clean TiN (100) facet, SiH2I2 adsorbed, 1.16 nm² periodic slab, gas held at 10 Pa
functional: transition-state theory on optB88-vdW//r2SCAN+rVV10
remark: not checked against measurements
log10 θ_mol,eq (fractional, non-reactive) at 250 °C: 0.0

bare W(110), Mo(CO)6 adsorbed on a full inhibitor layer of thiophene (bound by thiophene → C4H4S*; 2.7 per nm²), 1.48 nm² cell, gas at 10 Pa
functional: transition-state theory on r2SCAN+rVV10
remark: not checked against measurements; with estimated vibrations
log10 θ_mol,eq (fractional, non-reactive) at 250 °C: -7.5

clean Ru(0001), isopropoxodimethylaluminium adsorbed on a full inhibitor layer of acetic acid (bound by AcOH → C2H3O2* + ½ H2; 7.6 per nm²), less one molecule per cell,, 1.57 nm² periodic slab, gas held at 10 Pa
functional: transition-state theory on rev-vdW-DF2//r2SCAN+rVV10
remark: not checked against measurements; the inhibitors move aside, over an unknown barrier; with estimated vibrations
log10 θ_mol,eq (fractional, non-reactive) at 250 °C: -8.3

native cobalt oxide, modelled as wurtzite CoO(0001) with 5.7 bridging OH/nm², HfCl4 adsorbed on a full inhibitor layer of acetic acid (bound by AcOH + OH* → C2H3O2* + H2O; 5.7 per nm²), less one molecule per cell,, 1.40 nm² periodic slab, gas held at 10 Pa
functional: transition-state theory on HSE06-D3(BJ)//r2SCAN+rVV10
remark: not checked against measurements; with estimated vibrations
log10 θ_mol,eq (fractional, non-reactive) at 250 °C: 0.0

amorphous Al2O3 with 7.2 OH per nm², MoO2Cl2 adsorbed on a full inhibitor layer of pivalic acid (bound by tBuCOOH + OH* → C5H9O2* + H2O; 3.6 per nm²), less one molecule per cell,, 1.11 nm² cell, gas at 10 Pa
functional: transition-state theory on rev-vdW-DF2//r2SCAN+rVV10
remark: not checked against measurements; one patch of a glass that a learned potential made; the slab has a lower form; with estimated vibrations
log10 θ_mol,eq (fractional, non-reactive) at 400 °C: -7.4

bare Cu(111), tetrakis(ethylmethylamido)hafnium adsorbed on a full inhibitor layer of 3-hexyne (bound by hexyne → C6H9* + ½ H2; 2.7 per nm²), 1.48 nm² cell, gas at 10 Pa
functional: transition-state theory on rev-vdW-DF2//r2SCAN+rVV10
remark: not checked against measurements; with estimated vibrations
log10 θ_mol,eq (fractional, non-reactive) at 250 °C: -11.0

non-crystalline Ta2O5 with 4.7 surface OH groups per square nanometer, HfCl4 adsorbed on a full inhibitor layer of ethanol (bound by EtOH + OH* → C2H5O* + H2O; 4.7 per nm²), 1.27 nm² periodic slab, gas held at 10 Pa
functional: transition-state theory on ωB97M-V//r2SCAN+rVV10
remark: not checked against measurements; one patch of a glass that a learned potential made; the slab has a lower form; with estimated vibrations
log10 θ_mol,eq (fractional, non-reactive) at 250 °C: -8.7

Cu2O(100) with 5.6 bridging OH per nm² (a model of copper's native oxide), pyridine adsorbed, 1.43 nm² cell, gas at 10 Pa
functional: transition-state theory on HSE06-D3(BJ)//r2SCAN+rVV10
remark: not checked against measurements
log10 θ_mol,eq (fractional, non-reactive) at 250 °C: -5.2

SiOCH-like methylated a-SiO2 (2.8 Si-CH3/nm², 1.4 OH/nm²) after MoOCl4 has reacted with surface O-H to give surface O-MoOCl3 and release HCl, H2 adsorbed, 1.45 nm² periodic slab, gas held at 10 Pa
functional: transition-state theory on HSE06-D3(BJ)//r2SCAN+rVV10
remark: not checked against measurements; one patch of a glass that a learned potential made; the reference surface relaxed to a lower form; the slab may have a lower form
log10 θ_mol,eq (fractional, non-reactive) at 250 °C: -7.1

Si(100)-(2×1), with one OH and one H on each dimer, and every OH on the same side of the row, (dimethylamino)trimethylsilane adsorbed, 1.18 nm² cell, gas at 10 Pa
functional: transition-state theory on HSE06-D3(BJ)//r2SCAN+rVV10
remark: not checked against measurements
log10 θ_mol,eq (fractional, non-reactive) at 250 °C: -6.3

non-crystalline HfO2 with 6.7 surface OH groups per square nanometer, tetrakis(dimethylamido)hafnium adsorbed on a full inhibitor layer of pyrrole (bound by pyrrole + OH* → C4H4N* + H2O; 3.3 per nm²), less one molecule per cell,, 1.19 nm² periodic slab, gas held at 10 Pa
functional: transition-state theory on HSE06-D3(BJ)//r2SCAN+rVV10
remark: not checked against measurements; one patch of a glass that a learned potential made; with estimated vibrations
log10 θ_mol,eq (fractional, non-reactive) at 250 °C: -2.5

bare Mo(110), trimethylgallium adsorbed on a full inhibitor layer of aniline (bound by aniline → C6H6N* + ½ H2; 2.6 per nm²), 1.54 nm² cell, gas at 10 Pa
functional: transition-state theory on optB88-vdW//r2SCAN+rVV10
remark: not checked against measurements; with estimated vibrations
log10 θ_mol,eq (fractional, non-reactive) at 250 °C: -5.6

amorphous WO3 with 4.1 OH per nm² (a model of tungsten's native oxide), H2O adsorbed on a full inhibitor layer of acetic acid (bound by AcOH + OH* → C2H3O2* + H2O; 3.4 per nm²), 1.46 nm² cell, gas at 10 Pa
functional: transition-state theory on optB88-vdW//r2SCAN+rVV10
remark: r2SCAN+rVV10 missed its lab check on layers' densities and losses; one patch of a glass that a learned potential made
log10 θ_mol,eq (fractional, non-reactive) at 250 °C: -4.7

bare NiAl(110), aniline adsorbed, 0.92 nm² cell, gas at 10 Pa
functional: transition-state theory on rev-vdW-DF2//r2SCAN+rVV10
remark: not checked against measurements
log10 θ_mol,eq (fractional, non-reactive) at 250 °C: -4.8

hydroxylated m-ZrO2(-111) with 4.5 bridging OH/nm², butanethiol adsorbed, 1.33 nm² periodic slab, gas held at 10 Pa
functional: transition-state theory on ωB97M-V//r2SCAN+rVV10
remark: not checked against measurements; includes a rearrangement of the surface
log10 θ_mol,eq (fractional, non-reactive) at 250 °C: -3.6

amorphous Si3N4 surface with 4.3 NH2 nm⁻² and 4.3 NH nm⁻², bis(ethylcyclopentadienyl)ruthenium adsorbed on a full inhibitor layer of trichloro(propyl)silane (bound by Si(nPr)Cl3 + H* → SiC3H7Cl2* + HCl; 2.6 per nm²), 1.16 nm² periodic slab, gas held at 10 Pa
functional: transition-state theory on HSE06-D3(BJ)//r2SCAN+rVV10
remark: not checked against measurements; one patch of a glass that a learned potential made; the slab has a lower form; with estimated vibrations
log10 θ_mol,eq (fractional, non-reactive) at 250 °C: -6.5